Calculated properties

clean wurtzite ZnO(10-10), surface Zn atom (bonded to 2 O, and to 2 F of the adsorbate; 0.2 Å above the adsorbate-free surface's top heavy atom) beside intact adsorbed MoF6, 0.75 nm⁻² coverage by r2SCAN+rVV10 (remark: at best metastable, as a reacted form is lower; a bond of the surface opens) -> bond length d(Zn-O) 1.96 Å, d(Zn–F_ads) 2.09 Å